Calculated properties

formula  symmetry  system  theory  result
(001) triclinic Al11NO15 surface  P1  -  r²SCAN+rVV10  surface energy per unit area 1.83 J/m^2
orthorhombic La-Sn compound LaSn2  Cmmm  -  r²SCAN+rVV10  total magnetic moment per atom 0.00 μB/atom
orthorhombic ORa3Si  Pnma  -  the study of doping limits (r²SCAN, against HSE06's band edges)  depth of the n-type pinning level below the bottom of the conduction band -0.38 eV
(111) orthorhombic rubidium thallium selenide RbTlSe3 surface  Cmc21  -  r2SCAN meta-GGA  surface energy per unit area 0.19 J/m^2
MoCrC  P21/c  -  DFT (PBEsol)  formation enthalpy -0.15 eV atom⁻¹
PbGe4O9  C2  -  r2SCAN meta-GGA  formation enthalpy -1.74 eV atom⁻¹
Ta4Nb2C5  C2/m  dilute Ir solute  r2SCAN meta-GGA  Ir solution energy E_sol 2.63 eV; solution energy of Ir referenced to its chemical potential at saturation 3.32 eV; change in crystal volume on incorporating a single iridium impurity -1.2 Å^3
trigonal rubidium vanadium oxide Rb3V5O14  P31m  neutral vacant O site  r2SCAN meta-GGA  ΔM_tot per vacancy 2 μB